DFT results

At the PBEsol+D3(BJ) level, LiBiSCl2 (space group Cmcm) shows a computed smallest direct gap of 2.297 eV.
At the PBE level, GdYO2 (space group R3m) ((0001) in-plane biaxial strain of +2%) shows a mean carrier speed at the Fermi energy of 1.620 10⁵ m/s, a maximum site-projected spin moment of 6.897 μB, a strain-induced change in total energy of 7.371 meV per atom and an average in-plane normal stress (+ tensile, − compressive) of 3.587 GPa.